First-principles data

When the transition state of the gas-phase reaction Mo(N(CH3)2)4 + cyclo[NHSiH2NHSiH2] → Mo(cyclo[NSiH2NHSiH2])(N(CH3)2)3 + HN(CH3)2 (singlet path; second reactant: a molecular model of a silazane ring of two Si; surface modeled: silicon nitride) is calculated with ωB97X-D3(BJ), the length of the developing hydrogen–nitrogen bond is 1.33 Å and the Mayer bond order between the bond-forming H and N atoms is 0.38.